Formula	Space group	System	experiment	Theory	Result
Sn6SiO8	I-4m2, #119	-	-	r2SCAN+rVV10	computed width of the largest electronic gap close to EF 1.585 eV; computed E_gap (HOMO-LUMO) 1.585 eV
Mn6Co5Ni	Immm	(001) surface, 6.0 Å film	-	r2SCAN+rVV10	total magnetic moment per atom 2.7 Bohr magnetons per atom
vacancy-ordered double perovskite Rb2ZrCl6	Fm-3m, #225	-	density = 2.94 g/cm³ (298 K), a = 10.2 Å (K2PtCl6 type (J1_1))	HSE06	crystal density 2.838 g/cm^3; average nearest-neighbor distance ⟨dNN⟩ 2.732 Å; lattice constant a 10.36 Å; mean nearest-neighbour (NN) separation for chlorine 2.465 Å
CdAlAsSe	R3m, #160	(11-20) facet, 8.2 Å film	-	PBEsol+D3(BJ)	CBM depth below vacuum 4.0 eV
NbRuCo4	F-43m, #216	point defect Ir_{Co}, 1 in 16	-	AM05	average DOS within approximately ±0.4 eV of the Fermi level 1.370 states/eV per atom; spin polarisation near the Fermi level -39.89 %; net spin magnetisation per cell 23.56 μ_B; highest spin magnetic moment among all atomic sites 1.474 μ_B
Sc2GeTe	R-3m, #166	neutral point defect O_{i}, 28-atom cell	-	r²SCAN	average DOS within approximately ±0.4 eV of the Fermi level 0.175 states/eV per atom
In2Ga2PAs3	Pm, #6	-	-	vdW-DF2	computed E_gap (HOMO-LUMO) 0.027 eV
Zr6AuGa	Pm-3, #200	neutral point defect He_{i}, 32-atom cell	-	HSE06	average DOS within approximately ±0.4 eV of the Fermi level 0.633 states/eV per atom
Co2AuSi4	R-3m, #166	-	-	r2SCAN-L	average DOS within approximately ±0.4 eV of the Fermi level 0.400 states/eV per atom
Ti7Co3	P6_3mc, #186	neutral point defect Ti_{i}, 40-atom cell	-	r²SCAN	average DOS within approximately ±0.4 eV of the Fermi level 1.097 states/eV per atom
CoNi4Si10	C2/m, #12	neutral point defect V_{Ni} (site 2 of 2), 45-atom cell, from the pure elements	-	PBEsol	defect formation enthalpy ΔHf 2.7 eV
Co3Cu	-	(11-20) film, about 7 Å thick ({110} on the underlying cubic axes)	-	AM05	work function φ 4.0 eV